Computed values

| crystal | system | theory | remark | result |
|---|---|---|---|---|
| amorphous InGaZnO4 of low density (4.75 g/cm³) | O atom (bonded to 2 In and 1 Zn; to 3 In and 1 Zn without the defect; 3.05 Å from the defect) at interstitial H (charge -1; as a hydroxyl; nearest metals Ga at 2.4 Å, In at 2.5 Å, In at 2.6 Å, In at 2.8 Å and Ga at 3.0 Å) | DFT (r2SCAN) | such values missed their lab check; a learned potential made the glass; it may ionize in a larger cell; metals trap two of the electrons, and in HSE06 such forms are almost never as stable as charge +1 | quadrupole coupling C_Q of ¹⁷O 4.40 MHz; field-gradient asymmetry η 0.77 |
| amorphous In2O3 (a-In2O3) | O atom (bonded to 4 In; 3.01 Å from the defect) at an O vacancy holding two H (charge +2; as one H on metal and a hydroxyl; the missing O was bonded to 4 In; nearest metals In at 2.0 Å, In at 2.1 Å, In at 2.7 Å, In at 2.8 Å and In at 3.8 Å) | DFT (r2SCAN) | such values missed their lab check; a learned potential made the glass | quadrupole coupling C_Q of ¹⁷O 1.97 MHz; field-gradient asymmetry η 0.58 |
| amorphous In-Ga-Zn-O (In:Ga:Zn = 10:1:1) | O atom (bonded to 4 In; 3.42 Å from the defect) at an O vacancy holding one H (charge -1; as H on metal; the missing O was bonded to 3 In; nearest metals In at 2.1 Å, In at 2.2 Å, In at 2.4 Å, Ga at 2.9 Å and In at 3.5 Å) | HSE06 on r2SCAN geometries | such values missed their lab check; a learned potential made the glass; it may ionize in a larger cell; metals trap two of the electrons, and in HSE06 such forms are almost never as stable as charge +1; includes a lasting rearrangement of the glass | quadrupole coupling C_Q of ¹⁷O 2.30 MHz |
| amorphous In-Ga-Zn-O (In:Ga:Zn = 3:1:2) | O atom (bonded to 4 Zn; 3.22 Å from the defect) at an O vacancy (charge +2; the missing O was bonded to 1 In and 2 Zn; nearest metals Zn at 2.2 Å, In at 2.6 Å, Zn at 2.9 Å, Zn at 3.2 Å and In at 3.2 Å) | DFT (r2SCAN) | such values missed their lab check; a learned potential made the glass | quadrupole coupling C_Q of ¹⁷O -1.17 MHz; field-gradient asymmetry η 0.55 |
| amorphous In-Ga-Zn-O (In:Ga:Zn = 4:2:3) | O atom (neighbours Zn at 1.89 Å (which has 4 O), Zn at 1.96 Å (4 O), In at 2.05 Å (4 O), In at 2.62 Å (6 O); 1.84 Å from the defect) at an O vacancy (charge +2; the missing O was bonded to 2 In, 1 Ga and 1 Zn; nearest metals Zn at 2.0 Å, In at 2.2 Å, Ga at 2.3 Å, In at 2.6 Å and Zn at 3.1 Å) | LAK on r2SCAN geometries | such values missed their lab check; a learned potential made the glass | quadrupole coupling C_Q of ¹⁷O 2.91 MHz; field-gradient asymmetry η 0.65 |
| amorphous In-Ga-Zn oxide (In:Ga:Zn = 1:1:4) | O atom (bonded to 1 In and 3 Zn; 3.86 Å from the defect) at interstitial H (charge -1; as H on metal; nearest metals Zn at 1.7 Å, Zn at 1.8 Å, Zn at 2.4 Å, Zn at 2.6 Å and Zn at 2.6 Å) | DFT (r2SCAN) | such values missed their lab check; a learned potential made the glass; usually not the lowest form at this charge | quadrupole coupling C_Q of ¹⁷O -3.24 MHz; field-gradient asymmetry η 0.84 |
| amorphous In-Ga-Zn-O (In:Ga:Zn = 4:1:1) | O atom (bonded to 3 In and 1 Zn; 2.88 Å from the defect) at an O vacancy (charge 0; the missing O was bonded to 2 In and 1 Ga; nearest metals In at 1.6 Å, In at 1.8 Å, Ga at 2.8 Å, In at 3.2 Å and In at 3.9 Å) | HSE06 on r2SCAN geometries | such values missed their lab check; a learned potential made the glass; includes a lasting rearrangement of the glass | quadrupole coupling C_Q of ¹⁷O 3.04 MHz |
| In-Zn-O in the amorphous phase (In:Zn at. ratio 1:1) | O atom (bonded to 3 In and 1 Zn; 3.49 Å from the defect) at an O vacancy (charge 0; the missing O was bonded to 3 In and 1 Zn; nearest metals In at 2.0 Å, In at 2.4 Å, Zn at 2.6 Å, In at 2.8 Å and Zn at 3.4 Å) | HSE06 on r2SCAN geometries | such values missed their lab check; a learned potential made the glass | quadrupole coupling C_Q of ¹⁷O -3.01 MHz |
| amorphous In-Ga-Zn-O (In:Ga:Zn = 5:1:6) | O atom (bonded to 2 In, 1 Ga and 1 Zn at 1.93 to 2.35 Å), quenched structure 1, no defects | LAK on r2SCAN geometries | such values missed their lab check; a learned potential made the glass | quadrupole coupling C_Q of ¹⁷O 3.28 MHz |
| amorphous In-Ga-Zn-O (In:Ga:Zn = 1:1:2) | O atom (bonded to 2 In and 1 Zn; 2.77 Å from the defect) at interstitial H (charge +1; as a hydroxyl; nearest metals In at 2.5 Å, Zn at 2.5 Å, In at 2.7 Å, In at 2.7 Å and Zn at 2.7 Å) | HSE06 on r2SCAN geometries | such values missed their lab check; a learned potential made the glass | quadrupole coupling C_Q of ¹⁷O 6.32 MHz |
| amorphous In-Ga-Zn-O (In:Ga:Zn = 1:3:6) | O atom (bonded to 1 In, 1 Ga and 2 Zn at 1.97 to 2.27 Å), quenched structure 3, no defects | r2SCAN with semicore states | such values missed their lab check; a learned potential made the glass | quadrupole coupling C_Q of ¹⁷O 1.93 MHz |
| amorphous Ga2O3 | O atom (bonded to 3 Ga at 1.79 to 1.93 Å), defect-free, quenched sample 2 | DFT (r2SCAN) | such values missed their lab check; a learned potential made the glass | quadrupole coupling C_Q of ¹⁷O 4.39 MHz; field-gradient asymmetry η 0.72 |